With GLLB-SC, we obtain for SnSi$_5$C$_6$ (space group C2, #5) (at 15 GPa) an electron effective mass m* of 0.30 mₑ.
With AM05, we obtain for MgBi2HfO6 (space group R3) (on the lattice of MgBi2TiO6) (remark: doubtful) an electron effective mass m* of 0.59 mₑ.
With DFT (r2SCAN), we obtain for CsRbClI (space group P4mm, #99) (-1.2% (001) biaxial strain) an electron effective mass m* of 0.39 mₑ.
Calculations on MgGaAlSe4 (space group I-4) (at 2 GPa) with AM05 yield an electron effective mass m* of 0.21 mₑ.
With GFN1-xTB (tight binding), we obtain for SiC$_3$ (space group Imm2, #44) (+1% uniaxial strain parallel to [100]) an electron effective mass m* of 0.74 mₑ.
Calculations on K$_2$Zn$_6$O$_7$ (space group P4$_2$/mnm, #136) (under biaxial strain of -2.4% in the (001) plane, other dimensions fixed) with DFT (r2SCAN) yield an electron effective mass m* of 0.29 mₑ.
Calculations on RbAgO (space group I4/mmm, #139) (-1% (001) biaxial strain) with DFT (PBEsol) yield an electron effective mass m* of 0.49 mₑ.
With DFT (PBEsol), we obtain for Th$_2$CeO$_6$ (space group Immm, #71) (+1.6% [001] uniaxial strain, lateral dimensions fixed) (remark: doubtful) an electron effective mass m* of 9.19 mₑ.
With DFT (r2SCAN), we obtain for MgCdZn$_2$S$_4$ (space group P3m1, #156) (-1.5% (0001) biaxial strain) an electron effective mass m* of 0.21 mₑ.
Calculations on Cu2Cd3Sn3O8 (space group C2) with DFT (PBEsol) yield an electron effective mass m* of 0.53 mₑ.
With DFT (LDA), we obtain for K$_6$Si$_2$O$_7$ (space group P2$_1$/c, #14) (+2.4% [010] uniaxial strain, lateral dimensions fixed) an electron effective mass m* of 0.47 mₑ.
With DFT (PBEsol), we obtain for MgZnO2 (space group Cm) (-3% biaxial strain in the (001) plane, other dimensions held) an electron effective mass m* of 0.27 mₑ.
With DFT (PBEsol), we obtain for LaB$_2$O$_4$Cl (space group P$\bar{1}$, #2) (at 8 GPa) (remark: doubtful) an electron effective mass m* of 2.40 mₑ.
Calculations on YLaSiGeO$_7$ (space group P1, #1) with DFT (PBE) yield an electron effective mass m* of 0.50 mₑ.
Calculations on SrZrO3 (space group Pnma) (+0.75% uniaxial strain along [010]) with rev-vdW-DF2 yield an electron effective mass m* of 0.63 mₑ.
With TPSS, we obtain for In3TeSeS (space group Cm) (at 4.5 GPa) an electron effective mass m* of 0.12 mₑ.